According to PBEsol on HSE06 geometries, Al on C's site next to Sn on C's site in C (Fd-3m) (charge 0, spin 1/2, about Cs symmetry, nucleus: C with 2 C at 1.45 Å, 1 Al at 1.76 Å and 1 Sn at 2.13 Å, with the most spin) has an isotropic ¹³C hyperfine coupling a of 97.5 MHz, an axial ¹³C hyperfine coupling b (A∥ = a + 2b) of 39.8 MHz and a net spin on the atom (in its Voronoi cell) of 0.343 electrons.